Computed values

## Ag2ZnSiO4 in Pc, No. 7, Ru on the Ag site (Ru_Ag) (site 2 of 2), 12.5% Ru
LDA results
total spin moment per cell: 3.001 μB
maximum atom-resolved spin moment: 2.379 μB

## BaSrBiAt in R3m, (11-20) surface, 10.0 Å film
sX-LDA results
calculated smallest direct gap: 0.835 eV